Calculated properties

SrNi2AcO6 (Fm-3m) by r2SCAN → net magnetic moment 0.10 μB/atom
KCaGeSe3 (Cm, #8) by PBE → net magnetic moment 0.00 μB/atom
NaScTe2 (R-3m, #166) by r2SCAN+rVV10 → net magnetic moment 0.00 μB/atom
Nb2IrB2 (P4/mnc) by PBE → net magnetic moment 0.00 μB/atom
LiCeRu (Pnma, #62) by r2SCAN → net magnetic moment 0.00 μB/atom
LuYCl6 (P-6) by r2SCAN+rVV10 → net magnetic moment 0.00 μB/atom
Na2Mn(SO4)F2 (P-1) by r2SCAN → net magnetic moment 0.00 μB/atom
KLiSi2 (I-42d, #122) by r2SCAN → net magnetic moment 0.00 μB/atom
MgRuH8 (I-4, #82) by r2SCAN+rVV10 → net magnetic moment 0.00 μB/atom
Ti5Nb8 (I4/m, #87) by PBE → net magnetic moment 0.00 μB/atom
Co3V2O10 (R-3m, #166) by r2SCAN (remark: the magnetic order is undecided) → net magnetic moment 0.07 μB/atom
ullmannite (NiSbS) by PBE → net magnetic moment 0.00 μB/atom
CrTiO4 (I41/a) by r2SCAN+U → net magnetic moment 0.33 μB/atom
Li2SrMgF6 (R3) by HSE06 → net magnetic moment 0.00 μB/atom
FeGeOsO6 (P312, #149) by r2SCAN+U → net magnetic moment 0.22 μB/atom
Ti5MoSi4 (P4/m, #83) by r2SCAN → net magnetic moment 0.00 μB/atom
Sc3Cu4Si2B2 (Immm, #71) by r2SCAN → net magnetic moment 0.00 μB/atom
MgNiO2 (P2/m, #10) by r2SCAN+U → net magnetic moment 0.00 μB/atom
Li5AlS4 (P2_1/m, #11) by r2SCAN → net magnetic moment 0.00 μB/atom
Pt6Sn2Si (P-62m) by r2SCAN → net magnetic moment 0.00 μB/atom
Cu4FeS5 (P2, #3) by PBE → net magnetic moment 0.00 μB/atom
Rb2LiDyBr6 (Fm-3m) by r2SCAN+rVV10 (remark: 4f moments left out) → net magnetic moment 0.00 μB/atom
BiCu3S3 (R3c, #161) by r2SCAN → net magnetic moment 0.00 μB/atom
CoV2O5 (C2/c, #15) by r2SCAN+U → net magnetic moment 0.62 μB/atom